MACE-MPA-0 (machine-learned potential) predicts that the Cs-Cd-Zn-Sn compound Cs4CdZnSn2 (C2/m, No. 12) (at the lattice parameters of Rb4CdZnSn2) has a bulk modulus of 17 GPa. r²SCAN+D3(BJ) gives the hafnium zirconium sulfide HfZr2S6 (P-31m, No. 162) a bulk modulus of 39 GPa. N12 predicts that the cesium manganese fluoride Cs2MnF4 (I4/mmm, No. 139) has a bulk modulus of 33 GPa. MACE-MPA-0 (machine-learned potential) gives Fe6AlSnC2 (Fm-3m) a bulk modulus of 201 GPa. rVV10 predicts that C26H17I2NO4 (P-1) has a bulk modulus of 11 GPa. PET-OMat-S (machine-learned potential) predicts that the beryllium zinc selenide BeZn6Se7 (R3m, No. 160) has a bulk modulus of 57 GPa. vdW-DF predicts that the Co-Ag-Sn compound CoAgSn2 (P-3m1, No. 164) has a bulk modulus of 65 GPa. EAM (force field) predicts that CuPdTi2 (Pm) has a bulk modulus of 121 GPa. PET-OMat-S (machine-learned potential) gives InSbS3Se (P1, No. 1) a bulk modulus of 10 GPa. PET-MAD-S 1.6 (machine-learned potential) gives SbIn3S4Te2 (Cm, No. 8) a bulk modulus of 18 GPa. r²SCAN predicts that the cesium magnesium cadmium germanide Cs4MgCdGe2 (C2/m, No. 12) has a bulk modulus of 13 GPa. HSE06 gives SrCu2GeSb2 (P-3m1, No. 164) (at the lattice parameters of SrCu2SnSb2) a bulk modulus of 41 GPa. HSE06 gives Ba5Bi2OTe (P4/mmm, No. 123) a bulk modulus of 33 GPa. PBEsol gives the zirconium chromium indium carbide Zr3CrIn2C2 (P3m1, No. 156) a bulk modulus of 127 GPa. MEAM (force field) gives the Ti-Ni compound Ti7Ni6 (R-3m, No. 166) a bulk modulus of 144 GPa. SevenNet-0 (machine-learned potential) gives the Hf-Ni-Cu-Al compound Hf2Ni3CuAl2 (P3m1, No. 156) a bulk modulus of 153 GPa. LDA predicts that the Hf-Cr-Ir compound HfCrIr6 (P4/mmm, No. 123) has a bulk modulus of 345 GPa. r²SCAN predicts that C3Si3N8 (P-6, No. 174) has a bulk modulus of 288 GPa. CHGNet 0.3.0 (machine-learned potential) predicts that Ba2Fe2OSe2H2 (I4/mmm, No. 139) has a bulk modulus of 50 GPa. SevenNet-0 (machine-learned potential) gives Sc3Co4Hg (R-3m) a bulk modulus of 123 GPa. PBEsol predicts that the W-Ag-Ni compound W3Ag2Ni (P4/mmm, No. 123) (at the lattice parameters of W3Ir2Ni) has a bulk modulus of 299 GPa. MACE-MPA-0 (machine-learned potential) gives MgHgSn2As4 (I-4) a bulk modulus of 47 GPa. PBEsol predicts that the Ba-Zn-Cd compound BaZnCd6 (P4/mmm, No. 123) has a bulk modulus of 47 GPa. PBEsol+D3(BJ) gives LaH2I (R-3m, No. 166) a bulk modulus of 41 GPa. MACE-MPA-0 (machine-learned potential) gives the hafnium nickel silicide Hf2Ni12Si7 (P-3, No. 147) a bulk modulus of 162 GPa. PBEsol gives the strontium hafnium lead oxide Sr2HfPbO6 (R3, No. 146) a bulk modulus of 134 GPa. MACE-MPA-0 (machine-learned potential) gives Li5PTe (P4/mmm, No. 123) a bulk modulus of 40 GPa. PET-OMat-S (machine-learned potential) gives the Ti-Ga-Al compound Ti4Ga3Al (Pmm2, No. 25) (at the lattice parameters of Zr4Ga3Al) a bulk modulus of 34 GPa. PBEsol gives the V-Mn compound VMn3 (Pm-3m, No. 221) a bulk modulus of 274 GPa. PET-MAD-S 1.6 (machine-learned potential) predicts that the copper sulfide CuS (C2/c, No. 15) has a bulk modulus of 60 GPa. r²SCAN+rVV10 gives 1T-TaTe2 (P-3m1, No. 164) a bulk modulus of 34 GPa. PBEsol gives the Au-Ag compound AuAg (R-3m, No. 166) a bulk modulus of 148 GPa.